DFT results

HSE06 on r2SCAN geometries run on silicon-doped AlP (F-43m) with a dopant concentration of 3.8×10²⁰ atoms/cm³ (1.56% of the aluminum replaced), periodically doped with neutral impurities, r2SCAN cell parameters from before doping, excluding SOC (remark: this method missed its lab check) finished: calculated electron-induced band gap change in the pristine host (jellium model, equal carrier density) = -0.024 eV, m*e,opt of the undoped host at matched carrier density with jellium compensation = 0.371 m0, unscreened Drude plasma energy with the dopants replaced by jellium at the same free-electron density = 1.19 eV
LAK on r2SCAN geometries run on c-BN:Si (F-43m) with Si_B on 6.25% of B sites, 5.3×10²¹ cm⁻³, periodically doped with neutral impurities, r2SCAN cell parameters from before doping, excluding SOC (remark: the same calculation in HSE06 missed its lab check) finished: calculated electron-induced band gap change in the pristine host (jellium model, equal carrier density) = -0.099 eV, m*e,opt of the undoped host at matched carrier density with jellium compensation = 0.482 m0, unscreened Drude plasma energy with the dopants replaced by jellium at the same free-electron density = 3.90 eV
r2SCAN run on carbon-doped AlP (F-43m) with a dopant concentration of 7.6×10²⁰ atoms/cm³ (3.12% of the phosphorus replaced), periodically doped with neutral impurities, r2SCAN cell parameters from before doping, excluding SOC (remark: the same calculation in HSE06 missed its lab check) finished: calculated hole-induced band gap change in the pristine host (jellium model, equal carrier density) = 0.027 eV, optical effective mass for the same hole doping modelled by a uniform neutralising background instead of dopants = 0.645 m0, bare plasma frequency ωp of the pristine host at equal hole density in a uniform neutralising background = 1.27 eV
LAK on r2SCAN geometries run on InGaZnO4:B (R3m, 11.1% substitution on the Zn site, [B] = 1.4×10²¹ cm⁻³), crystalline, separate Ga and Zn layers, periodic dopants (q = 0, site sym. m), undoped r2SCAN cell, w/o SOC (remark: the same calculation in HSE06 missed its lab check; another form is close in energy, and other methods may prefer it) finished: calculated electron-induced band gap change in the pristine host (jellium model, equal carrier density) = 0.017 eV, blue shift of the absorption edge of the undoped host at the same electron concentration in jellium = 1.343 eV, m*e,opt of the undoped host at matched carrier density with jellium compensation = 0.465 m0, unscreened Drude plasma energy with the dopants replaced by jellium at the same free-electron density = 2.01 eV